Q: What does ωB97M-V//PBE0-D3(BJ) give for the gas-phase reaction SiH3(NMe2) → SiH4 + MeN=CH2 (remark: not checked against measurements)?
A: The one-step enthalpic barrier at 298 K is 327.4 kJ mol⁻¹, the Δ‡G (one step, 298 K, 1 bar) is 328 kJ mol⁻¹, the Δ‡G (one step, 500 K, 1 bar) is 329 kJ mol⁻¹ and the Δ‡G (one step, 700 K, 1 bar) is 330 kJ mol⁻¹.

Task: estimate the ωB97M-V//PBE0-D3(BJ) result for the gas-phase reaction InEt2(hmds) + NH3 → InEt2(NH2) + SiMe3(NHSiMe3) (hmds: bis(trimethylsilyl)amido) (remark: not checked against measurements; the saddle lies below the separated products; the barrier from the reactants' complex may be much higher).
Answer: single-step enthalpy of the transition state relative to separated reactants at 298 K 3.2 kJ mol⁻¹, activation Gibbs energy ΔG‡ at 298 K and 1 bar for a single step, with separated reactants as the zero of energy 55 kJ mol⁻¹, activation Gibbs energy ΔG‡ at 500 K and 1 bar for a single step, with separated reactants as the zero of energy 88 kJ mol⁻¹ and activation Gibbs energy ΔG‡ at 700 K and 1 bar for a single step, with separated reactants as the zero of energy 121 kJ mol⁻¹

Task: estimate the PBE0-D3(BJ) result for the gas-phase reaction SbH2(nPr) → SbH3 + propene (remark: not checked against measurements).
Answer: one-step enthalpic barrier at 298 K 231.6 kJ mol⁻¹ and ΔS^‡ for one step at 298 K, 1 bar 3 J/(mol K)

Q: What does ωB97M-V//PBE0-D3(BJ) give for the gas-phase reaction Al(CH3CH(CH2)CH3)I2 → AlHI2 + CH3C(CH2)CH3 (remark: this method missed its lab check on main-group barriers; the saddle lies below the separated products)?
A: The enthalpy barrier at 298 K for one step is 109.3 kJ mol⁻¹.

Q: What does PBE0-D3(BJ) give for the gas-phase reaction TiCp(OMe)3 + NH3 → Ti(NH2)(OMe)3 + CpH (remark: not checked against measurements; the barrier from the reactants' complex may be much higher)?
A: The single-step enthalpy of the transition state relative to separated reactants at 298 K is 106.6 kJ mol⁻¹ and the ΔS_act at 298 K, 1 bar (one step, reactants at infinite separation) is -140 J/(mol K).

Q: What does r2SCAN-D4//PBE0-D3(BJ) give for the gas-phase reaction PMe3 + H2O → PMe2(OH) + CH4 (remark: not checked against measurements; the barrier from the reactants' complex may be much higher)?
A: The single-step enthalpy of the transition state relative to separated reactants at 298 K is 275.1 kJ mol⁻¹.

Q: What does ωB97M-V//PBE0-D3(BJ) give for the gas-phase reaction SnCl3(NiPr2) → SnCl3(NHiPr) + propene (remark: not checked against measurements)?
A: The one-step enthalpic barrier at 298 K is 288.9 kJ mol⁻¹, the Δ‡G (one step, 298 K, 1 bar) is 290 kJ mol⁻¹, the Δ‡G (one step, 500 K, 1 bar) is 290 kJ mol⁻¹ and the Δ‡G (one step, 700 K, 1 bar) is 291 kJ mol⁻¹.

Task: estimate the r2SCAN-D4//PBE0-D3(BJ) result for the gas-phase reaction Zn(OtBu)2 + HF → ZnF(OtBu) + tBuOH (remark: not checked against measurements; the saddle lies below the separated products; the reactants first form a complex; the barrier from the reactants' complex may be much higher).
Answer: single-step enthalpy of the transition state relative to separated reactants at 298 K -61.5 kJ mol⁻¹